First-principles data

* UEr$_2$Sr$_3$As$_6$ in C2/m, #12: r2SCAN+rVV10 formation energy -1.44 eV per atom
* TbCoH6 in R-3m: r²SCAN formation energy -0.42 eV per atom
* C$_{15}$H$_{15}$Hf in P6$_3$/m, #176: r2SCAN+rVV10 formation energy -0.03 eV per atom
* Ti6AuBi in Pm-3: r²SCAN formation energy -0.27 eV per atom
* RhScSi$_3$ in Cmmm, #65: r²SCAN formation energy -0.68 eV per atom
* Zn$_{10}$Ag$_2$La in Fmmm, #69: r²SCAN formation energy -0.16 eV per atom
* AmNp$_2$O$_6$ in P$\bar{3}$m1, #164: r²SCAN formation energy -3.51 eV per atom
* PuMgCsS$_3$ in Cmcm, #63: r2SCAN+rVV10 formation energy -1.83 eV per atom